aluminum arsenide AlAs, Si_Al–V_Al pair, net charge -2 e by DFT (r2SCAN) (remark: such values missed their lab check, which had only other elements; one k-point can split like atoms by about 0.3 eV) → initial-state Al 2p binding-energy shift from the perfect crystal (mean over 2 atoms 3.3 Å from the defect's centre) -0.62 eV, initial-state Al 2p binding-energy shift from the perfect crystal (mean over 2 atoms 3.4 Å from the defect's centre) -0.70 eV, initial-state Al 2p binding-energy shift from the perfect crystal (mean over 2 atoms 4.4 Å from the defect's centre) -0.81 eV, initial-state Al 2p binding-energy shift from the perfect crystal (mean over 4 atoms 5.2 Å from the defect's centre) -0.82 eV, initial-state Al 2p binding-energy shift from the perfect crystal (one atom 5.9 Å from the defect's centre) -0.80 eV
sapphire (Al2O3), Hf_Al–La_Al pair, net charge +1 e by DFT (r2SCAN) (remark: such values missed their lab check, which had only other elements) → initial-state Al 2p binding-energy shift from the perfect crystal (mean over 2 atoms 3.1 Å from the defect's centre) 0.41 eV